Task: estimate the r²SCAN+U+rVV10 result for Cs3CoCl5 in No. 140.
Answer: root-mean-square displacement of cesium along the c axis at 298 K 0.169 Å, Cs RMS displacement ⊥ c at 298 K 0.160 Å, root-mean-square displacement of cobalt along the c axis at 298 K 0.129 Å, Co RMS displacement ⊥ c at 298 K 0.152 Å, root-mean-square displacement of chlorine along the c axis at 298 K 0.175 Å and Cl RMS displacement ⊥ c at 298 K 0.177 Å

Q: What does r²SCAN+U give for CrSnO2 in No. 194?
A: The mean phonon frequency ⟨ω⟩ for Cr atoms is 307 cm-1, the mean phonon frequency ⟨ω⟩ for Sn atoms is 113 cm-1 and the mean phonon frequency ⟨ω⟩ for O atoms is 434 cm-1.

Task: estimate the r²SCAN result for Nb4InAlC2 in No. 187.
Answer: energy below which phonons contribute half of the electrical resistivity at 77 K 21 meV

Q: What does r²SCAN+rVV10 give for Ba3YScS6 in No. 167?
A: The enthalpy of formation is -2.5 eV atom⁻¹.